Computed values

BaCdOS in Cmcm by HSE06 → calculated band gap 2.78 eV
Pd<sub>4</sub>Cu in I4/mmm by r²SCAN → calculated band gap 0.00 eV
NiAsO<sub>4</sub> in I4<sub>1</sub>md by r2SCAN+U → calculated band gap 0.31 eV
Li<sub>2</sub>Ga<sub>2</sub>GeS<sub>6</sub> in Fdd2 by DD-RSH-CAM with spin-orbit coupling → calculated band gap 4.61 eV; vs measured: band gap 3.65 eV
In2Te2Se in Cc by DD-r2SCANH with spin-orbit coupling → calculated band gap 1.74 eV
AgZn<sub>2</sub>InSe<sub>4</sub> in Pmn2<sub>1</sub> by HSE06 → calculated band gap 1.60 eV
AgCuInGaTe<sub>4</sub> in I-4 by HSE06+D3 → calculated band gap 1.27 eV
La<sub>3</sub>GdO in Pm-3m by r²SCAN → calculated band gap 0.00 eV